an O vacancy with added SH near the interface of amorphous SiO2 on amorphous InGaZnO4 (model 2), 0.5 Å into the amorphous InGaZnO4 from interface 1 / r²SCAN (remark: one site in one model; the passivant doesn't stay bonded at the defect; this method missed its lab check) / O-H bond length (charge state +1): 0.970 Å / harmonic O-H stretch wavenumber (charge state +1): 3681 cm-1 / anharmonic O-H stretch wavenumber (charge state +1): 3500 cm-1 / harmonic O-D stretch wavenumber (charge state +1): 2680 cm-1 / anharmonic O-D stretch wavenumber (charge state +1): 2583 cm-1